DFT results

| compound | system | method | remark | result |
|---|---|---|---|---|
| non-crystalline In-Zn oxide of metal composition In:Zn = 1:1 | O atom (bonded to 4 In; 3.77 Å from the defect) at interstitial H (charge +1; as a hydroxyl; nearest metals In at 2.6 Å, In at 2.6 Å, In at 2.8 Å, Zn at 2.9 Å and Zn at 3.1 Å) | HSE06 on r2SCAN geometries | such values missed their lab check; a learned potential made the glass; the sign means little, as η is near 1 | quadrupole coupling C_Q of ¹⁷O -2.41 MHz |
| non-crystalline In-Zn oxide of metal composition In:Zn = 1:5 | O atom (bonded to 2 In and 2 Zn at 2.02 to 2.19 Å), quenched, defect-free, sample ID 4 | LAK on r2SCAN geometries | such values missed their lab check; a learned potential made the glass | quadrupole coupling C_Q of ¹⁷O -2.91 MHz |
| a-InGaZnO (In:Ga:Zn = 5:1:3) | O atom (bonded to 2 In and 1 Zn at 1.96 to 2.09 Å), quenched, defect-free, sample ID 6 | LAK on r2SCAN geometries | such values missed their lab check; a learned potential made the glass | quadrupole coupling C_Q of ¹⁷O 3.83 MHz |
| amorphous Ga-Zn oxide (Ga:Zn = 1:1) | O atom (bonded to 2 Ga and 1 Zn; 3.04 Å from the defect) at interstitial H (charge -1; as H on metal; nearest metals Zn at 1.7 Å, Zn at 1.7 Å, Zn at 3.2 Å, Ga at 3.3 Å and Ga at 3.3 Å) | LAK on r2SCAN geometries | such values missed their lab check; a learned potential made the glass; usually not the lowest form at this charge | quadrupole coupling C_Q of ¹⁷O 4.98 MHz |
| a-InGaZnO (In:Ga:Zn = 1:4:1) | O atom (bonded to 2 Ga and 1 Zn; 3.75 Å from the defect) at an O vacancy holding two H (charge 0; as two H on metals; the missing O was bonded to 1 In, 1 Ga and 2 Zn; nearest metals Zn at 1.9 Å, Zn at 2.0 Å, In at 2.2 Å, Ga at 2.3 Å and Ga at 3.6 Å) | LAK on r2SCAN geometries | such values missed their lab check; a learned potential made the glass; includes a lasting rearrangement of the glass | quadrupole coupling C_Q of ¹⁷O 4.59 MHz |
| non-crystalline Ga-Zn oxide of metal composition Ga:Zn = 5:1 | O atom (bonded to 2 Ga and 1 Zn; 3.38 Å from the defect) at an O vacancy (charge +2; the missing O was bonded to 2 Ga and 1 Zn; nearest metals Ga at 1.6 Å, Ga at 2.4 Å, Zn at 2.8 Å, Ga at 3.4 Å and Ga at 3.6 Å) | DFT-r2SCAN | such values missed their lab check; a learned potential made the glass | quadrupole coupling C_Q of ¹⁷O 4.55 MHz; field-gradient asymmetry η 0.79 |
| non-crystalline In-Ga oxide of metal composition In:Ga = 2:1 | O atom (bonded to 3 Ga at 1.85 to 2.02 Å), quenched, defect-free, sample ID 3 | LAK on r2SCAN geometries | such values missed their lab check; a learned potential made the glass | quadrupole coupling C_Q of ¹⁷O 3.73 MHz |
| amorphous Ga-Zn oxide (Ga:Zn = 1:2) | O atom (bonded to 1 Ga and 3 Zn at 1.93 to 2.04 Å), defect-free, quenched sample 6 | LAK on r2SCAN geometries | such values missed their lab check; a learned potential made the glass | quadrupole coupling C_Q of ¹⁷O 1.34 MHz |
| amorphous In-Ga oxide (In:Ga = 1:5) | O atom (bonded to 3 Ga; 2.84 Å from the defect) at an O vacancy (charge +2; the missing O was bonded to 3 Ga; nearest metals Ga at 2.0 Å, Ga at 2.0 Å, Ga at 2.3 Å, Ga at 2.8 Å and Ga at 3.0 Å) | DFT-r2SCAN | such values missed their lab check; a learned potential made the glass | quadrupole coupling C_Q of ¹⁷O 5.73 MHz; field-gradient asymmetry η 0.18 |
| melt-quenched amorphous InGaZnO₄ (quench rate 3 K/ps) | O atom (neighbours Ga at 1.90 Å (which has 4 O), Zn at 1.96 Å (4 O), Ga at 1.97 Å (4 O), Zn at 2.12 Å (5 O); 3.67 Å from the defect) at interstitial H (charge -1; as H on metal; nearest metals Zn at 1.6 Å, Ga at 1.7 Å, Zn at 3.0 Å, Ga at 3.2 Å and In at 3.3 Å) | LAK on r2SCAN geometries | such values missed their lab check; a learned potential made the glass; usually not the lowest form at this charge | quadrupole coupling C_Q of ¹⁷O 2.27 MHz; field-gradient asymmetry η 0.16 |
| non-crystalline Ga-Zn oxide of metal composition Ga:Zn = 1:5 | O atom (bonded to 4 Zn; 3.00 Å from the defect) at an O vacancy (charge 0; the missing O was bonded to 1 Ga and 2 Zn; nearest metals Ga at 1.5 Å, Zn at 1.5 Å, Zn at 1.8 Å, Ga at 3.1 Å and Zn at 3.2 Å) | DFT-r2SCAN | such values missed their lab check; a learned potential made the glass | quadrupole coupling C_Q of ¹⁷O -2.02 MHz; field-gradient asymmetry η 0.18 |
| amorphous In2O3 | O atom (bonded to 3 In; 2.72 Å from the defect) at interstitial H (charge -1; as H on metal; nearest metals In at 1.9 Å, In at 2.0 Å, In at 2.8 Å, In at 3.3 Å and In at 3.6 Å) | HSE06 on r2SCAN geometries | such values missed their lab check; a learned potential made the glass; usually not the lowest form at this charge | quadrupole coupling C_Q of ¹⁷O 5.62 MHz |
| non-crystalline In-Ga oxide of metal composition In:Ga = 1:2 | O atom (bonded to 3 Ga; 3.43 Å from the defect) at an O vacancy (charge 0; the missing O was bonded to 1 In and 2 Ga; nearest metals Ga at 1.5 Å, In at 1.9 Å, Ga at 2.4 Å, In at 3.2 Å and Ga at 3.6 Å) | HSE06 on r2SCAN geometries | such values missed their lab check; a learned potential made the glass | quadrupole coupling C_Q of ¹⁷O 4.39 MHz |
| non-crystalline In-Zn oxide of metal composition In:Zn = 1:3 | O atom (bonded to 1 In and 3 Zn; 2.97 Å from the defect) at interstitial H (charge -1; as H on metal; nearest metals Zn at 1.6 Å, In at 1.9 Å, Zn at 2.4 Å, Zn at 3.1 Å and Zn at 3.4 Å) | DFT-r2SCAN | such values missed their lab check; a learned potential made the glass; usually not the lowest form at this charge | quadrupole coupling C_Q of ¹⁷O -1.45 MHz; field-gradient asymmetry η 0.81 |
| amorphous In-Ga-Zn oxide (In:Ga:Zn = 2:3:1) | O atom (bonded to 3 In and 1 Zn; 3.74 Å from the defect) at an O vacancy (charge 0; the missing O was bonded to 3 In and 1 Ga; nearest metals In at 1.7 Å, In at 2.3 Å, Ga at 2.5 Å, Ga at 2.8 Å and In at 2.8 Å) | DFT-r2SCAN | such values missed their lab check; a learned potential made the glass | quadrupole coupling C_Q of ¹⁷O 1.46 MHz; field-gradient asymmetry η 0.07 |
| amorphous In-Ga-Zn oxide (In:Ga:Zn = 1:2:1) | O atom (bonded to 2 In, 1 Ga and 1 Zn; 2.23 Å from the defect) at interstitial H (charge -1; as a hydroxyl; nearest metals Zn at 2.2 Å, Ga at 2.2 Å, In at 2.7 Å, Zn at 2.8 Å and Ga at 3.1 Å) | LAK on r2SCAN geometries | such values missed their lab check; a learned potential made the glass; metals trap two of the electrons, and in HSE06 such forms are almost never as stable as charge +1; the sign means little, as η is near 1 | quadrupole coupling C_Q of ¹⁷O 2.47 MHz |
| a-InGaZnO (In:Ga:Zn = 3:2:1) | O atom (bonded to 3 In; to 4 In without the defect; 3.14 Å from the defect) at interstitial H (charge -1; as a hydroxyl; nearest metals Ga at 2.5 Å, Ga at 2.6 Å, Ga at 2.6 Å, In at 2.8 Å and In at 2.8 Å) | HSE06 on r2SCAN geometries | such values missed their lab check; a learned potential made the glass; it may ionize in a larger cell; metals trap two of the electrons, and in HSE06 such forms are almost never as stable as charge +1; includes a lasting rearrangement of the glass | quadrupole coupling C_Q of ¹⁷O 3.68 MHz |
| amorphous Ga-Zn oxide (Ga:Zn = 2:1) | O atom (bonded to 1 Ga and 2 Zn at 1.86 to 1.93 Å), defect-free, quenched sample 3 | LAK on r2SCAN geometries | such values missed their lab check; a learned potential made the glass | quadrupole coupling C_Q of ¹⁷O 3.74 MHz |
| non-crystalline In-Zn oxide of metal composition In:Zn = 5:1 | O atom (bonded to 4 In; 3.35 Å from the defect) at interstitial H (charge -1; as a hydroxyl; nearest metals Zn at 2.5 Å, In at 2.6 Å, In at 2.9 Å, In at 2.9 Å and In at 3.0 Å) | LAK on r2SCAN geometries | such values missed their lab check; a learned potential made the glass; it may ionize in a larger cell; metals trap two of the electrons, and in HSE06 such forms are almost never as stable as charge +1 | quadrupole coupling C_Q of ¹⁷O -1.71 MHz |
| a-InGaZnO (In:Ga:Zn = 1:1:4) | O atom (bonded to 1 In and 3 Zn; 3.44 Å from the defect) at an O vacancy (charge 0; the missing O was bonded to 1 Ga and 2 Zn; nearest metals Ga at 1.5 Å, Zn at 1.7 Å, Zn at 2.2 Å, Zn at 3.1 Å and Zn at 3.2 Å) | DFT-r2SCAN | such values missed their lab check; a learned potential made the glass | quadrupole coupling C_Q of ¹⁷O 3.66 MHz; field-gradient asymmetry η 0.88 |
| a-InGaZnO (In:Ga:Zn = 1:3:2) | O atom (bonded to 1 In, 1 Ga and 2 Zn; 2.78 Å from the defect) at an O vacancy (charge +2; the missing O was bonded to 2 Ga and 1 Zn; nearest metals Ga at 1.9 Å, Zn at 2.1 Å, Ga at 2.6 Å, Ga at 3.2 Å and Zn at 3.3 Å) | DFT-r2SCAN | such values missed their lab check; a learned potential made the glass | quadrupole coupling C_Q of ¹⁷O -4.14 MHz; field-gradient asymmetry η 0.64 |
| amorphous In-Zn oxide (In:Zn = 1:2) | O atom (bonded to 3 Zn; 3.12 Å from the defect) at interstitial H (charge -1; as H on metal; nearest metals Zn at 1.6 Å, Zn at 1.7 Å, Zn at 3.2 Å, Zn at 3.2 Å and Zn at 3.2 Å) | LAK on r2SCAN geometries | such values missed their lab check; a learned potential made the glass; usually not the lowest form at this charge | quadrupole coupling C_Q of ¹⁷O 2.54 MHz |
| amorphous-phase Ga₂O₃ | O atom (bonded to 3 Ga; 2.68 Å from the defect) at an O vacancy holding two H (charge +2; as one H on metal and a hydroxyl; the missing O was bonded to 3 Ga; nearest metals Ga at 1.9 Å, Ga at 2.3 Å, Ga at 2.5 Å, Ga at 2.7 Å and Ga at 2.9 Å) | DFT-r2SCAN | such values missed their lab check; a learned potential made the glass | quadrupole coupling C_Q of ¹⁷O 5.36 MHz; field-gradient asymmetry η 0.47 |
| non-crystalline In-Ga oxide of metal composition In:Ga = 3:1 | O atom (bonded to 3 In and 1 Ga; 3.91 Å from the defect) at an O vacancy holding two H (charge 0; as two H on metals; the missing O was bonded to 2 In and 2 Ga; nearest metals Ga at 1.8 Å, In at 2.3 Å, Ga at 2.5 Å, In at 2.6 Å and Ga at 3.5 Å) | DFT-r2SCAN | such values missed their lab check; a learned potential made the glass | quadrupole coupling C_Q of ¹⁷O 4.07 MHz; field-gradient asymmetry η 0.39 |